Simulation summary

[hybrid DFT (HSE06)] monoclinic hafnium(IV) oxide (P21/c, #14), (N_O–Al_Hf) defect complex, charge +1, spin 1/2, on the O site with 3 Hf at a mean 2.08 Å, about C1 symmetry, nucleus: Hf with 6 O at 2.06 to 2.24 Å and 1 N at 2.14 Å, 2.14 Å from the atom with the most spin (remark: this charge is never the stable one): net spin on the atom (in its Voronoi cell) = -0.009 electrons, net p spin on the atom (in its PAW sphere) = -0.001 electrons, net d spin on the atom (in its PAW sphere) = -0.011 electrons
[PBEsol on HSE06 geometries] diamond cubic elemental silicon (Fd-3m, #227), (F_i–Vac_Si) defect complex, charge -1, spin 1, about C3v symmetry, nucleus: Si with 4 Si at 2.36 to 2.37 Å, 2.36 Å from the atom with the most spin, mean of 6 alike: net spin on the atom (in its Voronoi cell) = 0.039 electrons
[DD-PBE0 on HSE06 geometries] 4H-carborundum (P63mc, #186), W_Si, 4H polytype, charge +1, spin 1/2, on the quasi-cubic site of Si, about Cs symmetry, nucleus: Si with 4 C at 1.88 to 1.91 Å, 3.17 Å from the atom with the most spin, mean of 2 alike: net spin on the atom (in its Voronoi cell) = 0.008 electrons
[PBEsol on HSE06 geometries] β-trisilicon tetranitride (P63/m, #176), Ta_Si, charge 0, spin 1/2, about Cs symmetry, nucleus: Si with 4 N at 1.73 to 1.74 Å, 4.59 Å from the atom with the most spin: net spin on the atom (in its Voronoi cell) = 0.009 electrons